Calculated properties

At the DFT-r2SCAN level, tetragonal Fe5Sb2Te2 [P4_2/m, no. 84] shows a mean surface energy of the equilibrium shape of 0.38 J/m², a share of the equilibrium shape on its main form of face of 79 %, a flatness of the equilibrium shape of 1, an elongation of the equilibrium shape of 2.46, a sphericity of the equilibrium shape of 0.78 and a formation energy of a 5 nm particle of 0.086 eV per atom.